DFT results

With r2SCAN+rVV10, we obtain for rhombohedral Rb2 S6 Ta1 U1 (#166) an electron effective mass of 7.20 m_e.